DFT results

| formula | symmetry | system | theory | bulk modulus B [GPa] |
|---|---|---|---|---|
| CdMgSeTe | Pmn21 | - | DFT-PBEsol | 43 |
| Pt3Mo | R-3m, no. 166 | - | DFT-PBEsol | 285 |
| Al3CoNi2 | P3m1, no. 156 | - | MACE-MPA-0 (machine-learned potential) | 136 |
| CdSbS2Cl | C2/m | - | HSE12 | 27 |
| TiWPb2O6 | C2/m, no. 12 | - | hybrid DFT (HSE06) | 200 |
| TiZrC2 | P-3m1, no. 164 | - | PET-OMat-S (machine-learned potential) | 226 |
| Al3Co4Ta | I4/mmm, no. 139 | - | SevenNet-l3i5 (machine-learned potential) | 197 |
| SiSn | P63mc, no. 186 | - | hybrid DFT (HSE06) | 65 |
| Zr3ZnIn2 | P4/mmm | - | DFT (r2SCAN) | 104 |
| AgScTe2 | I-42d | - | DFT-PBEsol | 45 |
| MnAuCoGe | F-43m | on the lattice of MnRhCoGe | hybrid DFT (HSE06) | 238 |
| Ni5PdB2 | Immm, no. 71 | - | MACE-MPA-0 (machine-learned potential) | 175 |
| In2CN2O2 | P-3m1, no. 164 | - | DFT (r2SCAN) | 148 |
| CuNaSe | P63/mmc, no. 194 | - | WC | 44 |
| Al4NiCoW2 | P4mm, no. 99 | - | DFT-PBEsol | 195 |
| PbGeS2 | P4/mmm, no. 123 | - | DFT-PBEsol | 65 |
| Ru8Co | I4/mmm, no. 139 | - | DFT (r2SCAN) | 326 |
| Ni3Pd4Co2 | C2/m, no. 12 | - | PET-OMat-S (machine-learned potential) | 174 |
| Nb6ZnBi2 | P-62m | - | DFT (r2SCAN) | 137 |
| Ni6PdPt2Fe3 | Pmm2, no. 25 | - | MACE-MPA-0 (machine-learned potential) | 203 |
| uranium trialuminide | Pm-3m, no. 221 | - | SevenNet-0 (machine-learned potential) | 98 |
| Na2GeN2 | C2/m, no. 12 | - | DFT-PBEsol | 40 |
| Mn3Al5 | Cmmm | - | PET-OMat-S (machine-learned potential) | 112 |
| HfTiNbSn | P4mm | - | DFT-PBEsol | 129 |